Calculations on the (11-20) surface of Ti4SiC2S (space group P-6m2) (4.6 Å film) with PBEsol+DMFT yield a largest screened d-shell local moment in the paramagnetic phase of 0.140 μ_B, a maximum short-time (τ = 0) d-shell moment of 1.581 μ_B and a QP mass enhancement of 1.157.

Calculations on a neutral Au-on-Zr antisite (14-fold site) in Zr3AuC (space group Cmcm) (30-atom cell, from the pure elements) with r2SCAN+SOC (remark: doubtful: it includes the strain energy of another functional's geometry) yield a defect formation enthalpy ΔHf of 2.36 eV.

With MACE-MPA-0 (machine-learned potential), we obtain for Vac(Se)^0 (next to 1 Ag) in AgLaCaSe3 (space group P21/m) (vs. pure elements, 24 atoms/cell) a defect formation enthalpy ΔHf of 3.35 eV.

With r2SCAN+D3(BJ), we obtain for Ga(Zn) (site 1 of 5) in Zn5MgSSe5 (space group Cm) (1/15 substitution) (remark: doubtful: it includes the strain energy of another functional's geometry) a substitution energy E_sub of 1.65 eV.

With DFT-PBEsol, we obtain for Vac(O)^0 in barium yttrium oxide (space group Fd-3m) (vs. pure elements, 28 atoms/cell) a defect formation enthalpy ΔHf of 6.29 eV.

With HSE12s, we obtain for the (001) facet of Sn2GeSi (space group P21/m) (H-terminated 14.0 Å slab) an electron affinity χ of 3.81 eV.

With DFT-PBEsol, we obtain for the (11-20) facet of AgPt2B (space group R3m) (6.0 Å thick) (remark: doubtful) a D(E) averaged from about 0.2 eV below to about 0.2 eV above EF of 0.300 states/eV per atom.

With r2SCAN+D3(BJ), we obtain for the (100) facet of Pt4Si (space group P4/nmm) (3.9 Å thick) (remark: doubtful) a D(E) averaged from about 0.2 eV below to about 0.2 eV above EF of 0.755 states/eV per atom.

Calculations on the (100) facet of PtCoFe (space group Imm2) (3.9 Å thick) with DFT-PBEsol yield a mean nearest-neighbour distance of 2.404 Å, a slab thickness between the outermost nuclei of 2.650 Å and a shortest interatomic contact of 2.244 Å.

Calculations on GaHf3N2 (space group P63/mmc) with MACE-MPA-0 (machine-learned potential) yield an enthalpy of formation of -1.35 eV atom⁻¹.

Calculations on a sheet of sodium hexachloropalladate (space group R-3) (1L) with HSE06+D3 yield an energy of cleavage of 0.18 J m⁻².

With DFT-r2SCAN, we obtain for the (101) facet of CuZr4Mg (space group P4/mmm) (12.1 Å thick) an E_vac − EF of 3.25 eV.

Calculations on NaTaBr6 (space group C2/m) with PET-OMat-S+D3(BJ) (machine-learned potential) (remark: without LO-TO splitting) yield a highest phonon wavenumber at q = 0 (without LO–TO splitting) of 223 1/cm.

With DFT-r2SCAN, we obtain for the (010) surface of Ca5LaN4 (space group C2/m) (3.6 Å film) a D(E) averaged from about 0.2 eV below to about 0.2 eV above EF of 0.239 states/eV per atom.

With SevenNet-0 (machine-learned potential), we obtain for the (100) facet of LaO3 (space group Cmcm) (10.1 Å thick) a surface energy of 0.79 J m⁻².

Calculations on a (10-10) film of AlTaTi (approximately 8 Å thick, with Cd on the outermost Al sites) with mBEEF yield a D(E) averaged from about 0.2 eV below to about 0.2 eV above EF of 0.935 states/eV per atom.

With DFT-PBEsol, we obtain for the (10-10) surface of FeCo4Pt (space group P6/mmm) (3.5 Å film) an E_vac − EF of 4.38 eV.

With BEEF-vdW, we obtain for Li(Ni) (site 2 of 7) in Cu3Ni13 (space group Amm2) (1/26 substitution) a D(E) averaged from about 0.4 eV below to about 0.4 eV above EF of 1.348 states/eV per atom, an electron spin polarization in an energy window around EF of -56.72 %, a total magnetization of the cell of 12.78 μ_B and a highest spin moment of any atom of 0.569 μ_B.

With LMBJ, we obtain for RuAgKCl6 (space group P312) a highest spin moment of any atom of 1.304 μ_B.

With DD-PBE0, we obtain for Pt(W) in scheelite strontium tungsten oxide (doped with 10% platinum) a calculated largest spacing between adjacent energy levels near the Fermi level of 3.903 eV and a calculated energy gap between occupied and unoccupied states of 3.903 eV.

With DFT-PBEsol, we obtain for Sn(Al) (site 1 of 3) in Al5NiRh6 (space group Cmmm) (1/15 substitution) an a-axis lattice constant of 4.214 Å, a unit-cell edge length b of 12.64 Å, a unit-cell parameter c of 5.923 Å, a ⟨d⟩ from the doped site to its 8 NNs of 2.631 Å and a change in average atomic volume of 1.465 %.

Calculations on the (10-10) facet of Ni2CoRu (space group R-3m) (5.9 Å thick) with DFT-r2SCAN yield a calculated electronic band gap of 0.00 eV.

With DFT-HSE06, we obtain for the (100) surface of Rb3O4F (space group I4/mmm) (10.1 Å film) an E_vac − EF of 4.06 eV.

With DFT-r2SCAN, we obtain for Ag3GeTe4 (space group Pmn21) an enthalpy of formation of -0.08 eV atom⁻¹.

Calculations on Vac(Se)^0 in SnPd5Se (space group P4/mmm) (28-atom host supercell) with DFT-PBEsol yield a D(E) averaged from about 0.4 eV below to about 0.4 eV above EF of 0.446 states/eV per atom.

Calculations on Mo2Ta2Se5Te3 (space group P1) with DFT (LDA) yield a D(E) averaged from about 0.4 eV below to about 0.4 eV above EF of 0.411 states/eV per atom.

Calculations on Al(Sb)^0 (next to 3 Al and 1 Ga) in Al4GaPSb4 (space group Cm) (vs. pure elements, 30 atoms/cell) with DFT-PBEsol yield a defect formation enthalpy ΔHf of 2.31 eV.

With DFT (LDA), we obtain for Zn3Ni4Ge (space group I4/mmm) a D(E) averaged from about 0.2 eV below to about 0.2 eV above EF of 0.551 states/eV per atom.

Calculations on AgLiBi2Ba2S2Se4 (space group Amm2) with DFT-PBEsol yield a CBM effective mass of 0.31 m_0.

With DFT-PBEsol, we obtain for Vac(O)^0 (site 1 of 8) in Fe4La3CaO12 (space group Pm) (40-atom host supercell) a D(E) averaged from about 0.4 eV below to about 0.4 eV above EF of 0.458 states/eV per atom, an electron spin polarization in an energy window around EF of -65.60 %, a total magnetization of the cell of 24.56 μ_B and a highest spin moment of any atom of 2.822 μ_B.

Calculations on Co(Pt)^0 (site 1 of 5) in Pt14CoV (space group P4/mmm) (32-atom host supercell) with DFT-r2SCAN yield a D(E) averaged from about 0.4 eV below to about 0.4 eV above EF of 1.010 states/eV per atom, an electron spin polarization in an energy window around EF of 2.17 %, a total magnetization of the cell of 12.39 μ_B and a highest spin moment of any atom of 2.367 μ_B.

Calculations on a sheet of CuAsF5 (space group C2/c) (2 layers thick) with HLE16 (remark: not the ground state) yield a highest spin moment of any atom of 0.000 μ_B.